DFT results

Rb₂PdS₂ (rubidium palladium sulfide) in Immm, uniaxial strain ε = +1% along [100] | GGA-PBEsol | elastic strain energy: 0.724 meV atom⁻¹ | σ (uniaxial, tension positive): 0.908 GPa
Cu-Sn compound CuSn₄ in Ccce, uniaxial strain ε = +2% along [010] | GGA-PBEsol (remark: doubtful) | elastic strain energy: 2.812 meV atom⁻¹
beta-PbO2 in P42/mnm, +0.5% biaxial strain in the (110) plane | GGA-PBEsol | elastic strain energy: 0.789 meV atom⁻¹ | average in-plane normal stress (+ tensile, − compressive): 1.760 GPa
Ga₂Al₃PSb₄ in R3m, shear strain of +3% between the [0001] and [112̄0] directions | MACE-MPA-0 (machine-learned potential) | elastic strain energy: 1.826 meV atom⁻¹ | shear stress component: 0.703 GPa
CaO₂ (calcium oxide) in C2/c, uniaxial strain ε = +1% along [010] | WC | elastic strain energy: 0.471 meV atom⁻¹ | σ (uniaxial, tension positive): 1.290 GPa
MgTlBiCl6 in P312, +2.4% biaxial strain in the (11-20) plane | PET-OMat-S (machine-learned potential) | elastic strain energy: 2.377 meV atom⁻¹ | average in-plane normal stress (+ tensile, − compressive): 0.497 GPa
Ag₃AuSe₂ (silver gold selenide) in R32, uniaxial strain ε = -1% along [112̄0] | PET-MAD-S 1.6 (machine-learned potential) | elastic strain energy: 0.184 meV atom⁻¹ | σ (uniaxial, tension positive): -0.214 GPa
ZnTe (zinc telluride), -1% (001) biaxial strain | LDA | elastic strain energy: 1.285 meV atom⁻¹ | average in-plane normal stress (+ tensile, − compressive): -0.765 GPa
spinel ZnGa₂O₄, +3% strain along [110], no Poisson relaxation | SevenNet-0+D3(BJ) (machine-learned potential) | elastic strain energy: 7.918 meV atom⁻¹ | σ (uniaxial, tension positive): 7.762 GPa
Hg₂Cd₂Se₃Te in Pm, +1.5% (100) biaxial strain | GGA-PBEsol | elastic strain energy: 3.277 meV atom⁻¹ | average in-plane normal stress (+ tensile, − compressive): 1.158 GPa
MgHg₄STe₄ in I4̄m2, -1.5% (001) biaxial strain | N12 | elastic strain energy: 2.090 meV atom⁻¹ | average in-plane normal stress (+ tensile, − compressive): -0.626 GPa
ReB2-type RuB₂ in P6₃/mmc, uniaxial strain ε = +2% along [0001] | rev-vdW-DF2 (remark: doubtful) | elastic strain energy: 7.788 meV atom⁻¹
SrTiO₃ (strontium titanium oxide) in R3̄, (101̄0) plane strained biaxially by +3%, remaining dimensions unchanged | PET-OMAD-S+D3(BJ) (machine-learned potential) | elastic strain energy: 18.68 meV atom⁻¹ | average in-plane normal stress (+ tensile, − compressive): 7.444 GPa
AlN (aluminum nitride) in F4̄3m, shear strain of +1.2% between the [001] and [110] directions | PET-OMAD-S (machine-learned potential) | elastic strain energy: 0.755 meV atom⁻¹ | shear stress component: 1.952 GPa
HfMo₂O₈ (hafnium molybdenum oxide) in P3̄m1, -1.2% (0001) biaxial strain | r2SCAN+rVV10 (remark: doubtful: it relaxed to a cell whose proportions differ from the given one's by over 8%) | elastic strain energy: 0.764 meV atom⁻¹ | average in-plane normal stress (+ tensile, − compressive): -1.171 GPa
InAl₃Sb₄ (indium aluminum antimonide) in I4̄2m, +2% (100) biaxial strain | PET-OMAD-S (machine-learned potential) | elastic strain energy: 5.073 meV atom⁻¹ | average in-plane normal stress (+ tensile, − compressive): 1.323 GPa
GaAl2BP4 in P3m1, +0.5% biaxial strain in the (0001) plane | optPBE-vdW | elastic strain energy: 0.558 meV atom⁻¹ | average in-plane normal stress (+ tensile, − compressive): 0.966 GPa
SnGe₄SSe₄ in R3m, uniaxial strain ε = -2% along [0001] | r²SCAN | elastic strain energy: 0.461 meV atom⁻¹ | σ (uniaxial, tension positive): -0.325 GPa
Pb4CdSTe4 in R3m, +1.2% shear strain between [11-20] and [1-100] | rev-vdW-DF2 | elastic strain energy: 0.239 meV atom⁻¹ | shear stress component: 0.199 GPa
CdAs₂ (cadmium arsenide) in I4₁22, uniaxial strain ε = +1.6% along [001] | GGA-PBEsol | elastic strain energy: 1.166 meV atom⁻¹ | σ (uniaxial, tension positive): 0.953 GPa
3C-SiC in F-43m, +0.75% shear strain between [110] and [001] | r²SCAN | elastic strain energy: 0.473 meV atom⁻¹ | shear stress component: 1.959 GPa
MgSiO₃ in Ibam, shear strain of +1.12% between the [001] and [010] directions | GGA-PBEsol | elastic strain energy: 0.252 meV atom⁻¹ | shear stress component: 0.509 GPa
BAlAs2 in Pmm2, +3% biaxial strain in the (001) plane | PET-OMat-S+D3(BJ) (machine-learned potential) | elastic strain energy: 15.96 meV atom⁻¹ | average in-plane normal stress (+ tensile, − compressive): 4.521 GPa
YSc₅AlN₇ (yttrium scandium aluminum nitride) in R3m, uniaxial strain ε = -2% along [11̄00] | GGA-PBEsol | elastic strain energy: 5.142 meV atom⁻¹ | σ (uniaxial, tension positive): -7.416 GPa
AlTe (aluminum telluride) in Fm3̄m, uniaxial strain ε = -1.5% along [001] | PET-OMAD-S (machine-learned potential) | elastic strain energy: 1.586 meV atom⁻¹ | σ (uniaxial, tension positive): -1.507 GPa
Hf₃Pt₂SSe₉ in P3m1, uniaxial strain ε = -1% along [11̄00] | rVV10 | elastic strain energy: 0.832 meV atom⁻¹ | σ (uniaxial, tension positive): -1.099 GPa
Ti₂ZnN MAX phase, -1% (0001) biaxial strain | PET-MAD-S 1.6 (machine-learned potential) | elastic strain energy: 2.128 meV atom⁻¹ | average in-plane normal stress (+ tensile, − compressive): -2.608 GPa
Tl₂CdZnF₆ (thallium cadmium zinc fluoride) in P4/mmm, +2.4% (001) biaxial strain | GGA-PBEsol | elastic strain energy: 6.768 meV atom⁻¹ | average in-plane normal stress (+ tensile, − compressive): 2.773 GPa
Hf-Au-Cu compound HfAuCu₄ in F4̄3m, +2% (001) biaxial strain | PET-OMat-S (machine-learned potential) | elastic strain energy: 7.796 meV atom⁻¹ | average in-plane normal stress (+ tensile, − compressive): 4.300 GPa
Rb₂Ag₂SeTe in P6̄m2, (101̄0) plane strained biaxially by -3%, remaining dimensions unchanged | r2SCAN+SOC | elastic strain energy: 12.23 meV atom⁻¹ | average in-plane normal stress (+ tensile, − compressive): -2.184 GPa
TiS₃ (titanium sulfide) in Cmcm, (010) plane strained biaxially by +1.5%, remaining dimensions unchanged | r2SCAN+D3(BJ) | elastic strain energy: 4.192 meV atom⁻¹ | average in-plane normal stress (+ tensile, − compressive): 2.313 GPa
CoAuCu in P3m1, +3% biaxial strain in the (11-20) plane, other dimensions held | MACE-MPA-0 (machine-learned potential) | elastic strain energy: 22.57 meV atom⁻¹ | average in-plane normal stress (+ tensile, − compressive): 7.909 GPa